According to PBEsol, the (11-20) surface of NaGaSi (P63/mmc) (8.2 Å film) has a valence band maximum below the vacuum level of 4.09 eV.
According to PBEsol, a (100)-oriented ZnAcPO surface (P4/nmm, No. 129) (14.3 Å thick layer) has a valence band maximum below the vacuum level of 3.79 eV.
At the HISS+SOC level, the (11-20) surface of SnGe3Se3Te (R3m) (8.1 Å film) shows a valence band maximum below the vacuum level of 5.33 eV.
At the PBEsol+D3(BJ) level, a (010)-oriented Au2BaGeTe4 surface (I222, No. 23) (4.0 Å thick layer) shows a valence band maximum below the vacuum level of 5.13 eV.
According to PBEsol, a (11-20)-oriented In5N3P2 surface (R3m, No. 160) (3.7 Å thick layer) has a valence band maximum below the vacuum level of 5.39 eV.
At the MGGAC level, a freestanding sheet of Mo2SSe2Te (Cm, No. 8) (2L) (remark: doubtful) shows a valence band maximum below the vacuum level of 5.85 eV.
At the r2SCAN level, a (110)-oriented AgRbC2 surface (P4/mmm, No. 123) (9.5 Å thick layer) shows a valence band maximum below the vacuum level of 5.04 eV.
According to MS2, a (110)-oriented chalcopyrite BeGeAs2 surface (15.3 Å thick layer) has a valence band maximum below the vacuum level of 5.23 eV.
At the MS-B86bl level, a (001)-oriented NiY6Br10 surface (P-1, No. 2) (8.3 Å thick layer) shows a valence band maximum below the vacuum level of 3.87 eV.
At the PBEsol level, a (001)-oriented orthorhombic BaSiO3 surface (12.4 Å thick layer) shows a valence band maximum below the vacuum level of 5.02 eV.
According to r2SCAN+D3(BJ), the (010) surface of YTaN2O (Pmc21) (18.4 Å film) has a valence band maximum below the vacuum level of 5.23 eV.
At the LDA level, phosphorus substituting for nitrogen (site 1 of 3) in a sheet of CuB2C8N8 (1 of 8 replaced) (remark: doubtful) shows a valence band maximum below the vacuum level of 6.93 eV.
According to r2SCAN+D3(BJ), the (110) surface of Sr2Nb2O7 (C2/m) (11.2 Å film) has a valence band maximum below the vacuum level of 6.40 eV.
At the PBEsol level, a (100)-oriented AlIn2NP2 surface (Imm2, No. 44) (9.4 Å thick layer) shows a valence band maximum below the vacuum level of 5.09 eV.
According to SOGGA, a film with its surfaces parallel to the (010) planes of Tl2Se5 (~12 Å thick, outermost Se replaced by Te) has a valence band maximum below the vacuum level of 4.41 eV.
At the HSE06 level, a (100)-oriented AuCsS surface (Cmcm, No. 63) (10.4 Å thick layer) shows a valence band maximum below the vacuum level of 4.43 eV.
According to HISS, a (100)-oriented Bi2CsF7 surface (Cmmm, No. 65) (3.6 Å thick layer) has a valence band maximum below the vacuum level of 8.11 eV.
At the HISS level, a (010)-oriented MnInF3 surface (Ama2, No. 40) (13.5 Å thick layer) (remark: not the ground state) shows a valence band maximum below the vacuum level of 6.04 eV.
According to rev-vdW-DF2, a freestanding sheet of Sn3Nb2S6Se4 (Cm, No. 8) (2L) (remark: doubtful) has a valence band maximum below the vacuum level of 5.68 eV.
According to HISS, a (001)-oriented VCa3N3 surface (Cmcm, No. 63) (7.5 Å thick layer) has a valence band maximum below the vacuum level of 3.47 eV.
According to HISS, a (010)-oriented HNiOCl surface (R3m, No. 160) (4.9 Å thick layer) has a valence band maximum below the vacuum level of 7.96 eV.
At the r2SCAN level, a (110)-oriented HgCd2Te3 surface (Cmc2_1, No. 36) (13.8 Å thick layer) shows a valence band maximum below the vacuum level of 5.47 eV.
According to r2SCAN, the (11-20) surface of MgSnO3 (R3c) (10.5 Å film) has a valence band maximum below the vacuum level of 7.05 eV.
According to r2SCAN, a film with its surfaces parallel to the (100) planes of MgBa2AsSb (around 10 Å in thickness, indices relative to the ordered structure's axes, outermost Ba exchanged for Ca) has a valence band maximum below the vacuum level of 3.85 eV.